{"formula": "amorphous InGaZnO4 quenched at 270 K/ps", "case": "O atom (neighbours Ga at 1.84 Å (which has 4 O), Zn at 1.99 Å (4 O), Zn at 2.04 Å (4 O); 1.84 Å from the defect) at an O vacancy holding one H (charge +1; as H on metal; the missing O was bonded to 1 In and 2 Zn; nearest metals Zn at 1.8 Å, In at 2.2 Å, Zn at 2.3 Å, In at 2.8 Å and Ga at 3.1 Å)", "xc": "LAK on r2SCAN geometries", "remark": "such values missed their lab check; a learned potential made the glass; includes a lasting rearrangement of the glass; the sign means little, as η is near 1", "¹⁷O quadrupole coupling C_Q (eQV_zz/h) [MHz]": 2.62, "quadrupole asymmetry parameter η": 0.91}